Simulation summary

- monoclinic In6GaAs5Sb2 (space group Cm, monoclinic), neutral vacant indium site (Va_In) (site 6 of 6), 42-atom cell: vdW-DF3-opt1 computed energy separation between the highest filled and lowest empty states 0.000 eV
- rhombohedral AlCl3 (space group R-3, rhombohedral), freestanding sheet, 4 layers: rev-vdW-DF2 VBM depth below vacuum 8.06 eV
- monoclinic SrScCuTe3 (space group P21/m, monoclinic), neutral vacant tellurium site (Va_Te) (4-fold site), 24-atom cell, from the pure elements: rSCAN (remark: doubtful: it includes the strain energy of another functional's geometry) energy of formation 2.85 eV
- tetragonal Au2Cu (space group I4/mmm, tetragonal), (001) face, 22.9 Å film: r2SCAN+rVV10 (remark: doubtful: it includes the strain energy of another functional's geometry) surface energy per unit area 1.11 J m-2